| Compound | Symmetry | System | Functional | Ag's acceptor level above the valence-band top [eV] | Defect's deepest level, from the nearer band edge [eV] |
|---|---|---|---|---|---|
| CdGa2SiP4 | Pmn21 | Ag on Cd's site | r2SCAN+rVV10, against HSE06's band edges | 0.11 | 0.11 |
| BaSiS3 | Pnma | silver-on-barium substitution | r2SCAN, against HSE06's band edges | 0.84 | 0.84 |